formula & space group & system & theory & remark & result \\
\hline
O1-nickel dioxide & P$\bar{3}$m1 & substitutional C on the O site, Δμ from equilibrium with the host's decomposition products & r2SCAN+rVV10 with HSE06 band edges & further charges may be stable & formation energy at the VBM for charge state 0 9.76 eV; formation energy at the VBM for charge state -1 11.56 eV; formation energy at the VBM for charge state -2 14.79 eV \\
Ba$_2$Pt$_3$O$_8$ & C2/m & - & r²SCAN & - & ΔE$_{hull}$ 36 meV/atom; atomization energy per atom 4.82 eV atom⁻¹; volumetric mass density 8.22 g/cm^3; formation enthalpy with spin-orbit coupling -1.468 eV atom⁻¹ \\